CuAlO2 (R-3m): theory against experiment

Thermal expansion at 300 K. Measurements give 4.1 10⁻⁶/K (delafossite, along c), 11.2 10⁻⁶/K (delafossite, along a, 298 to 1273 K) and 11 10⁻⁶/K (delafossite, along a). Calculations give 7 10⁻⁶/K with PET-OMAD, quasi-harmonic to first order (on a structure that the potential relaxed and DFT didn't), by a learned potential.

Lattice thermal conductivity at 300 K. In the lab it is 3.5 W/(m K) (thermal conductivity, delafossite, 298 K). Calculations give 59.76 W/(m K) with Boltzmann equation in PET-MAD, on a structure that the potential relaxed and DFT didn't, by the Boltzmann equation in a learned potential.